DFT results

Calculations on N on O's site in monoclinic ZrO2 (P21/c) (charge 0, spin 1/2, on the O site with 3 Zr at a mean 2.09 Å, about C1 symmetry, nucleus: Zr with 6 O at 2.07 to 2.28 Å and 1 N at 2.12 Å, 2.12 Å from the atom with the most spin) with r2SCAN on HSE06 geometries (remark: this charge is never the stable one) yield a ⁹¹Zr quadrupole coupling constant C$_{Q}$ of -21.9 MHz and a net unpaired spin inside the atomic Voronoi polyhedron of 0.002 electrons.